Relaxed structures from a DFT study of these cases:
- cleavage on the (0001) plane of Bi2Se3 (R-3m); tetradymite structure
- the (0001) surface of Bi2Se3 (R-3m); tetradymite structure, cut between atomic planes 2.80 Å apart, with Se outermost on both sides

They can include metastable forms, forms that only their symmetry keeps from distorting, and reference structures, such as a clean host or a free molecule. Many lattices were held, and may come from another functional. Learned potentials proposed many of the starting structures, and made any amorphous part.

The crystal (Bi2Se3), relaxed in r2SCAN+rVV10 with the lattice free:
{"group": "R-3m", "cell": {"a": 4.148, "c": 29.339}, "sites": [["Bi", "6c", 0, 0, 0.3993], ["Se", "3a", 0, 0, 0], ["Se", "6c", 0, 0, 0.2144]]}

A slab (4 Bi and 6 Se atoms), relaxed in r2SCAN+rVV10 with the first 2 atoms held:
10
Lattice="4.1476 0 0 2.0738 3.5919 0 0 0 29.3" pbc="T T F"
Se 4.148 2.395 13.229
Se 2.074 1.197 16.03
Se 2.079 3.588 6.25
Bi 4.154 2.391 7.8
Se 2.077 1.195 9.739
Bi 4.143 0.002 11.67
Bi 6.217 3.59 17.588
Se 4.151 2.397 19.519
Bi 2.08 1.201 21.458
Se 0.005 0.003 23.008

The crystal (Bi2Se3), relaxed in rev-vdW-DF2 with the lattice free:
{"group": "R-3m", "cell": {"a": 4.172, "c": 29.177}, "sites": [["Bi", "6c", 0, 0, 0.3998], ["Se", "3a", 0, 0, 0], ["Se", "6c", 0, 0, 0.2131]]}
